## cubic ordered Ga<sub>0.25</sub>Sc<sub>0.75</sub>N (P-43m)
DFT (PBEsol) results
directional harmonic mean hole mass ⟨1/m<sub>h</sub>*⟩⁻¹: 2.336 m_0

## anti-CdCl2-type Cs<sub>2</sub>O (R-3m), (0001) plane strained biaxially by -3.6%
MS2 results
directional harmonic mean hole mass ⟨1/m<sub>h</sub>*⟩⁻¹: 2.534 m_0
E<sub>strained</sub> − E<sub>unstrained</sub>: 8.668 meV per atom
mean biaxial stress (tension positive): -1.138 GPa

## orthorhombic Ta<sub>2</sub>O<sub>5</sub> (Pmm2), ε<sub>biax</sub> = -3% in the (001) plane, all other strains zero
r2SCAN meta-GGA results
directional harmonic mean hole mass ⟨1/m<sub>h</sub>*⟩⁻¹: 1.884 m_0
E<sub>strained</sub> − E<sub>unstrained</sub>: 36.70 meV per atom
mean biaxial stress (tension positive): -16.05 GPa

## rhombohedral InGa<sub>6</sub>N<sub>7</sub> (R-3m), at a pressure of 6 GPa
DFT (PBEsol) results
remark: doubtful
directional harmonic mean hole mass ⟨1/m<sub>h</sub>*⟩⁻¹: 0.596 m_0

## TaNbO5 (P2/m), +0.75% shear strain between [001] and [010]
r2SCAN meta-GGA results
directional harmonic mean hole mass ⟨1/m<sub>h</sub>*⟩⁻¹: 1.728 m_0
E<sub>strained</sub> − E<sub>unstrained</sub>: -0.061 meV per atom
stress in shear: 0.234 GPa

## orthorhombic WY<sub>2</sub>O<sub>6</sub> (Cmce), lattice fixed to that of Bi<sub>2</sub>WO<sub>6</sub>
rSCAN results
remark: doubtful
directional harmonic mean hole mass ⟨1/m<sub>h</sub>*⟩⁻¹: 1.786 m_0

## monoclinic GeSi<sub>11</sub> (C2), +2.25% [100]/[010] shear strain
GFN1-xTB (tight binding) results
directional harmonic mean hole mass ⟨1/m<sub>h</sub>*⟩⁻¹: 0.305 m_0
E<sub>strained</sub> − E<sub>unstrained</sub>: 1.971 meV per atom
stress in shear: 1.264 GPa

## orthorhombic Al<sub>2</sub>KRbF<sub>8</sub> (Cmmm)
DFT (PBEsol) results
remark: doubtful
directional harmonic mean hole mass ⟨1/m<sub>h</sub>*⟩⁻¹: 3.342 m_0